First-principles data

Within r2SCAN, a Cd-on-Pd substitution (site 3 of 3) in PtPd$_5$GeSi$_2$ (space group Amm2) (substituted fraction x = 1/20) is found to have a DOS near E$_F$ (about ±0.4 eV) of 0.190 states/eV per atom.